Computed values

formula, symmetry, method, remark, magnetic moment per atom [μB per atom]
MnCs3F6, I4/mmm, r2SCAN+U, the magnetic order is undecided, 0.4
Na2BaBi2O5, P1, r2SCAN+rVV10, -, 0.0
K2PbNi2C4N4, I4/mmm, DFT (r2SCAN), the magnetic order is undecided, 0.0
V2Hf2C3, C2/m, DFT (r2SCAN), -, 0.0
Mn3Zn2CuO8, P-1, DFT (r2SCAN), the magnetic order is undecided, 0.1
In3SeBr7, P3m1, r2SCAN+rVV10, -, 0.0
CaIrO4, P2/c, DFT (r2SCAN), -, 0.0
CeNaCs2Br6, Fm-3m, DFT (r2SCAN), -, 0.1
IrScSi, Pnma, DFT (r2SCAN), -, 0.0
FeCoRb2O4, Pc, r2SCAN+U, -, 0.1
Pb2Mn3, Ibam, DFT (r2SCAN), the magnetic order is undecided, 0.0
Cu2AgRbI4, P2, r2SCAN+rVV10, -, 0.0
Be4Co3As, R-3m, DFT (r2SCAN), -, 0.0
WTeSe, R3m, rev-vdW-DF2, -, 0.0
Mn2BaSb2, I4/mmm, r2SCAN+rVV10, -, 0.0
PdNi2Cs2S4, Fmmm, r2SCAN+rVV10, -, 0.0